Computed values

Task: estimate the rev-vdW-DF2 result for the reaction Hf(N(CH3)2)2(NH3)* → Hf(HN(CH3)2)(N(CH3)2)(NH2)* on Hf/N-terminated HfN(100) (remark: further bonds break past the saddle).
Answer: nitrogen-hydrogen distance in the activated complex (bond being broken) 1.34 Å, transition-state N–H distance for the bond being formed 1.30 Å, modulus of the imaginary harmonic frequency of the transition structure on a rigid slab 1109 1/cm, total net Bader charge of the adsorbed species in the TS geometry -0.32 e and ZPE correction to the forward barrier -0.11 eV

Q: What does rev-vdW-DF2 give for the reaction N2H4* + Cl* → NH2NH* + HCl* on Mo(321) precovered with 7.2 Cl per nm² (lateral cell area: 1.11 nm²) (remark: the barrier may be too high, as the path starts above the reactants' lowest state)?
A: The nitrogen-hydrogen distance in the activated complex (bond being broken) is 1.36 Å, the transition-state H–Cl distance for the bond being formed is 1.50 Å, the modulus of the imaginary harmonic frequency of the transition structure on a rigid slab is 481 1/cm, the total net Bader charge of the adsorbed species in the TS geometry is -0.49 e and the ZPE correction to the forward barrier is -0.18 eV.